Calculations on tetragonal Rb3CsS2 (space group P-4m2, No. 115) with HSE06 hybrid DFT yield a ΔE_f of -1.09 eV atom⁻¹. Calculations on trigonal SnScTe3 (space group P-31m, No. 162) with DD-r2SCANH yield a computed minimum direct energy gap of 1.145 eV. With PET-OMat-S (machine-learned potential), we obtain for Cs2ZnSiTe4 (space group I-42m) a C44 of 4.63 GPa, a polycrystalline Poisson's ratio ν (Hill average) of 0.280, a v_L (polycrystal) of 2.355 km s⁻¹, an aggregate shear-wave velocity V_S of 1.301 km s⁻¹ and a θ_D from elastic constants of 127.6 K. Calculations on orthorhombic Si7C (space group Pmm2, No. 25) (-2.4% uniaxial strain along [100]) with r2SCAN meta-GGA yield an E_strained − E_unstrained of 5.431 meV/atom and a uniaxial tensile stress (negative in compression) of -4.246 GPa. With DFT-LDA, we obtain for rhombohedral BTO (+0.8% biaxial strain in the (11-20) plane) an E_strained − E_unstrained of 1.405 meV/atom and a mean in-plane normal stress in the tension-positive convention of 2.364 GPa. With HSE06 hybrid DFT, we obtain for hexagonal PdPtLa2P2 (space group P-6m2, No. 187) (+2% biaxial strain in the (0001) plane) a N(E) within ~0.2 eV of E_F of 0.160 states/eV per atom, an E_strained − E_unstrained of 11.07 meV/atom and a mean in-plane normal stress in the tension-positive convention of 4.606 GPa. With HSE06 hybrid DFT, we obtain for monoclinic Zn2K3RbAs2H2 (space group Pm, No. 6) (-2.4% uniaxial strain along [001]) a computed minimum direct energy gap of 2.566 eV. Measurements on AlAs (F-43m) find a smallest direct gap of 2.9 eV (300 K). Calculations on zinc-blende aluminum arsenide with HSE06 hybrid DFT yield a computed minimum direct energy gap of 2.887 eV. Calculations on TiRu4 (space group I4/m) with HSEsol yield a N(E) within ~0.2 eV of E_F of 0.878 states/eV per atom. With DFT-LDA, we obtain for monoclinic SnZnCu2S2Se2 (space group C2, No. 5) a volume of 20.4 Å³ per atom. Calculations on Pt5Au (space group P4/mmm) (-1.2% biaxial strain in the (001) plane) with DFT (PBEsol) yield a lowest Γ-point phonon frequency excluding acoustic modes (imaginary reported as negative) of 43.56 1/cm. Calculations on monoclinic Cd2BaRb2O4 (space group C2/m, No. 12) with DFT (PBEsol) yield a ΔE_f of -1.47 eV atom⁻¹. With PET-OMAD-S (machine-learned potential), we obtain for Ti4BN3 (space group Pm-3m) a v_L (polycrystal) of 9.443 km s⁻¹, an aggregate shear-wave velocity V_S of 5.639 km s⁻¹ and a θ_D from elastic constants of 872.5 K. Calculations on orthorhombic Ag3Cd2 (space group Immm, No. 71) (-4.5% uniaxial strain along [001]) with AM05 yield a computed E_gap of 0.00 eV. With PET-MAD-S 1.6+D3(BJ) (machine-learned potential), we obtain for In4Se3S3 (space group Cm) a volume of 24.3 Å³ per atom. With evGW0@r2SCAN, we obtain for rhombohedral TeSeO6 (space group R-3, No. 148) (+1.2% uniaxial strain along [0001]) a computed E_gap of 2.86 eV. Calculations on tetragonal MgCa2NSb (space group P4/mmm, No. 123) with N12-SX yield a volume of 20.4 Å³ per atom. With GFN1-xTB (tight binding), we obtain for cubic diamond (carbon) (-0.5% uniaxial strain along [110]) an E_strained − E_unstrained of 0.525 meV/atom and a uniaxial tensile stress (negative in compression) of -6.056 GPa. With optB86b-vdW, we obtain for orthorhombic Au2Pd3Hf (space group Cmmm, No. 65) (remark: doubtful: it includes the strain energy of another functional's geometry) a ΔE_f of -0.60 eV atom⁻¹. Calculations on tetragonal Cu2MgCa3 (space group P4/mmm, No. 123) (-1% biaxial strain in the (100) plane) with r2SCAN meta-GGA yield a unit-cell edge length c of 11.77 Å, a mass density of 3.035 g/cc, an average nearest-neighbor distance ⟨d_NN⟩ of 3.117 Å, a shortest Ca–X distance (X in the first shell) of 3.036 Å and a distance from calcium to the furthest atom in its first coordination sphere of 3.075 Å. With PET-OMat-S (machine-learned potential), we obtain for Ti3Mn (space group Immm) a lowest Γ-point phonon frequency excluding acoustic modes (imaginary reported as negative) of 107.7 1/cm. With LDA (VWN), we obtain for trigonal Pb2AlYMg (space group P3m1, No. 156) a N(E) within ~0.2 eV of E_F of 0.215 states/eV per atom. Calculations on Mg2GaAsN4 (space group Pmn21) with r2SCAN meta-GGA yield a mass density of 4.396 g/cc, an average nearest-neighbor distance ⟨d_NN⟩ of 1.877 Å, an a-axis lattice constant of 6.317 Å, a unit cell dimension b of 5.747 Å, a unit-cell edge length c of 5.189 Å and a mean separation ⟨d⟩ between arsenic and its 4 closest neighbors of 1.807 Å. With HSE06 hybrid DFT, we obtain for VNi2Sn (space group Fm-3m) (on the lattice of NbNi2Sn) a N(E) within ~0.2 eV of E_F of 0.505 states/eV per atom, a spin polarization near E_F of 22.39 % and a largest local spin magnetic moment μ_spin of 2.257 μ_B.